Computed values

At the GGA-PBE level, the rock salt ZrN (110) surface (t_film = 4.8 Å) shows a density of states within about 0.2 eV of the Fermi level of 0.593 states/eV per atom.
At the GGA-PBEsol level, a sheet of CuSnO2 [P4mm] (3 layers) (remark: doubtful) shows a density of states within about 0.2 eV of the Fermi level of 0.363 states/eV per atom.
At the r²SCAN level, the (110) surface of B2 TiRu [Pm-3m] (8.6 Å film) shows a density of states within about 0.2 eV of the Fermi level of 0.631 states/eV per atom.
According to LDA, Pt3Se4Te2 [P3m1, #156] has a density of states within about 0.2 eV of the Fermi level of 0.340 states/eV per atom.
According to GGA-PBEsol, the Hf2CH (11-20) surface [R-3m, #166] (t_film = 8.2 Å) has a density of states within about 0.2 eV of the Fermi level of 0.530 states/eV per atom.
At the PW91 level, a (110) film of TiSi (≈7 Å thick, Si → Ge substitution at the outermost Si sites) shows a density of states within about 0.2 eV of the Fermi level of 0.852 states/eV per atom.
At the GGA-PBEsol level, a (101) film of CoSn2 (about 8 Å thick, with Sc for the outermost Sn) shows a density of states within about 0.2 eV of the Fermi level of 0.760 states/eV per atom.
At the PW91 level, the WNb (100) surface [Cmmm, #65] (t_film = 11.2 Å) shows a density of states within about 0.2 eV of the Fermi level of 1.174 states/eV per atom.
At the LDA level, a (010) film of InPb (about 10 Å thick ({110} on the underlying cubic axes)) (remark: doubtful) shows a density of states within about 0.2 eV of the Fermi level of 0.523 states/eV per atom.
At the optB86b-vdW level, a (100) film of AlGa2Ta (≈8 Å thick, Al → In substitution at the outermost Al sites) shows a density of states within about 0.2 eV of the Fermi level of 0.548 states/eV per atom.
At the GGA-PBE level, a (10-10) film of Nb2C (≈11 Å thick, Nb → Ta substitution at the outermost Nb sites) shows a density of states within about 0.2 eV of the Fermi level of 0.771 states/eV per atom.
According to r²SCAN, a sheet of TaSTe [R3m, #160] (3-layer slab) has a density of states within about 0.2 eV of the Fermi level of 0.694 states/eV per atom.
According to PBE+D3(BJ), a sheet of TaHfSe4 [P2/m, #10] (4-layer slab) (remark: doubtful: the k-mesh, or the interpolation on it, may be too coarse) has a density of states within about 0.2 eV of the Fermi level of 0.384 states/eV per atom.
According to LDA, Janus PtSSe (remark: doubtful) has a density of states within about 0.2 eV of the Fermi level of 0.180 states/eV per atom.
According to r²SCAN, the CrMo3N4 (10-10) surface [P-3m1, #164] (t_film = 7.4 Å) (remark: doubtful) has a density of states within about 0.2 eV of the Fermi level of 0.659 states/eV per atom.
At the LDA level, the W2NbTaO8 (010) surface [Cmmm, #65] (t_film = 10.4 Å) shows a density of states within about 0.2 eV of the Fermi level of 0.476 states/eV per atom.
At the optB88-vdW level, niggliite (SnPt) shows a density of states within about 0.2 eV of the Fermi level of 0.374 states/eV per atom and a mean Fermi velocity of 9.509 10⁵ m/s.
At the GGA-PBEsol level, the B1 AlAs (001) surface (t_film = 13.1 Å) shows a density of states within about 0.2 eV of the Fermi level of 0.406 states/eV per atom.
According to GGA-PBEsol, the (100) surface of AgIn [C2/m] (11.9 Å film) has a density of states within about 0.2 eV of the Fermi level of 0.338 states/eV per atom.
According to GGA-PBEsol, the CsCl-type ScAg (110) surface (t_film = 12.0 Å) has a density of states within about 0.2 eV of the Fermi level of 0.960 states/eV per atom.
At the LDA level, the (10-10) surface of LiMg2 [R32] (4.7 Å film) (remark: doubtful) shows a density of states within about 0.2 eV of the Fermi level of 0.387 states/eV per atom.
According to LDA, the WHf (100) surface [Cmmm, #65] (t_film = 8.3 Å) has a density of states within about 0.2 eV of the Fermi level of 1.231 states/eV per atom.
According to GGA-PBEsol, the CrB-type VB (001) surface (t_film = 8.9 Å) has a density of states within about 0.2 eV of the Fermi level of 0.465 states/eV per atom.
According to MS2, the SnBa (001) surface [Cmcm, #63] (t_film = 14.2 Å) (remark: doubtful) has a density of states within about 0.2 eV of the Fermi level of 0.414 states/eV per atom.
At the GGA-PBE level, ordered ZrSi0.5Ge0.5 [P21/m, #11] shows a density of states within about 0.2 eV of the Fermi level of 0.260 states/eV per atom.
According to r²SCAN, Al3Co [Pm-3m, #221] has a density of states within about 0.2 eV of the Fermi level of 0.331 states/eV per atom.
At the GGA-PBEsol level, the VTi2C3 (001) surface [Immm, #71] (t_film = 13.5 Å) shows a density of states within about 0.2 eV of the Fermi level of 0.371 states/eV per atom.
According to optB88-vdW, the (100) surface of Ti2V2CN [C2/m] (10.2 Å film) has a density of states within about 0.2 eV of the Fermi level of 0.768 states/eV per atom, a spin polarisation near the Fermi level of 6.82 % and a largest spin moment on one atom of 1.083 μB.
At the RPBE level, the (110) surface of CoPd2Ni [Pmm2] (6.4 Å film) shows a density of states within about 0.2 eV of the Fermi level of 1.305 states/eV per atom, a spin polarisation near the Fermi level of -71.58 % and a largest spin moment on one atom of 2.026 μB.
According to PBE+rVV10L, the (10-10) surface of TaMoN2 [P-3m1] (7.5 Å film) has a density of states within about 0.2 eV of the Fermi level of 0.454 states/eV per atom.
At the GGA-PBE level, the Ni5Pt (110) surface [Pmmm, #47] (t_film = 4.2 Å) shows a density of states within about 0.2 eV of the Fermi level of 1.889 states/eV per atom, a spin polarisation near the Fermi level of -74.73 % and a largest spin moment on one atom of 0.742 μB.
At the GGA-PBEsol level, ordered PdSi0.5Ge0.5 [Pmc21, #26] shows a density of states within about 0.2 eV of the Fermi level of 0.245 states/eV per atom.